Hg-1201 (Ba2CuHgO4) (P4/mmm) / r2SCAN / G 26 GPa / elastic modulus 69 GPa
vanadium tungsten silicide VWSi2 (Ibam) / r2SCAN / theoretical density 8.96 g/cm^3 / decomposition energy ΔE_d (compound minus competing phases) 280 meV per atom / E_coh per atom 5.64 eV/atom / density of states at the Fermi level 0.62 per eV per atom
MnRuIrSi (F-43m) / r2SCAN / net spin moment 0.00 Bohr magnetons per atom
magnesium zirconium oxide Mg3ZrO5 (C2/m) / r2SCAN+rVV10 / enthalpy of formation -3.24 eV/atom
La-Pt-Au compound LaPtAu (P-62m), pair: Au Pt / a learned potential, in random cells that it relaxed and DFT didn't / chemical ordering energy from an ML potential on its own optimized structures, without DFT reoptimization 49 meV per atom
rhenium manganese aluminum boride Re4MnAlB2 (P-6m2) / r2SCAN / theoretical density 14.01 g/cm^3 / decomposition energy ΔE_d (compound minus competing phases) 274 meV per atom / E_coh per atom 6.23 eV/atom / density of states at the Fermi level 0.55 per eV per atom
AgAl4GeSb3 (P-43m) / r2SCAN+D4 / theoretical density 4.71 g/cm^3 / decomposition energy ΔE_d (compound minus competing phases) 107 meV per atom / density of states at the Fermi level 0.13 per eV per atom
Rb2W2O3(O2)4·3H2O (P-1) / r2SCAN / net spin moment 0.00 Bohr magnetons per atom
Bi2HgB8N8 (R-3m) / vdW-DF3-opt2 / theoretical density 5.21 g/cm^3 / decomposition energy ΔE_d (compound minus competing phases) 97 meV per atom / density of states at the Fermi level 0.15 per eV per atom
rhodium sesquisulfide (Rh2S3) (R-3c) / r2SCAN / net spin moment 0.00 Bohr magnetons per atom
La-Fe-Sn compound La2Fe3Sn5 (P-1) / r2SCAN / decomposition energy ΔE_d (compound minus competing phases) 33 meV per atom / density of states at the Fermi level 0.54 per eV per atom
Mo2O3(OH) (P1) / r2SCAN+U / net spin moment 0.00 Bohr magnetons per atom
lutetium chromium nitride Lu2Cr7N9 (P-3m1) / HSE06 / largest atomic magnetic moment 2.51 μ_B / saturation magnetic polarisation J_s 0.00 T / FM stabilisation energy against the most favourable competing order -189 meV per magnetic atom
copper iron vanadium selenide CuFeVSe4 (Imma) / r2SCAN+rVV10 / enthalpy of formation -0.54 eV/atom
V5Ru2Pt3 (P2/m) / r2SCAN / average volume per atom 14.0 Å³/atom
Cu2Ge2MoTe5 (P-1) / r2SCAN+rVV10 / enthalpy of formation -0.02 eV/atom